Computed values

compound & space group & system & functional & D(E) averaged from about 0.2 eV below to about 0.2 eV above E$_{F}$ [states/eV per atom] \\
\hline
(010)-oriented HfWO$_{4}$ surface & Cmmm & thickness t = 14.0 Å & PBE & 0.688 \\
(010)-oriented TiGeSi surface & C2/c & thickness t = 8.3 Å & LDA & 0.550 \\
FeB-type YNi & Pnma & - & PBEsol & 0.742 \\
AlB2-type MgB2 & P6/mmm & (11-20) surface, 7.6 Å film & vdW-DF-cx & 0.322 \\